DFT results

compound  space group  case  method  remark  result  measured
orthorhombic NbTa(010) surface  Cmmm, no. 65  film thickness 9.3 Å  DFT-r2SCAN  -  specific surface energy 2.4 J/m²  -
tetragonal WSi2  -  neutral W on the Si site (W_Si), (001) biaxial strain ε = -0.5%, 27-atom cell, W-rich limit  DFT-PBEsol  -  E_f 3.5 eV  -
rhombohedral Ta2LiKO6  R3, no. 146  -  SevenNet-0 (machine-learned potential)  -  formation energy per atom -2.7 eV atom⁻¹  -
tetragonal TiHfN2  P4/mmm, no. 123  Sc-on-Ti substitution (Sc_Ti), substituted fraction x = 1/8  optB88-vdW  doubtful: it includes the strain energy of another functional's geometry  substitutional energy -1.0 eV  -
monoclinic AlIn4P3Sb2  Cm, no. 8  neutral Al on the In site (Al_In) (site 2 of 4), 30 atoms per supercell, pure elements as reference  DFT-r2SCAN  -  E_f -0.2 eV  -
monoclinic Ga5InN6  Cm, no. 8  neutral N vacancy defect (Vac_N) (site 1 of 6), periodic cell with 36 atoms  DFT (LDA)  doubtful  total magnetization of the cell 0.327 μ_B; largest local magnetic moment (spin contribution) 0.032 μ_B  -
r-BN  -  two-dimensional crystal, 4L  PBE0@PBE  doubtful  EA 0.6 eV  BN (cubic, F-43m): electron affinity = -0.3 eV
MnP-type PdSi(010) surface  Pnma, no. 62  film thickness 3.5 Å  DFT-PBE  doubtful: it includes the strain energy of another functional's geometry  specific surface energy 1.5 J/m²  -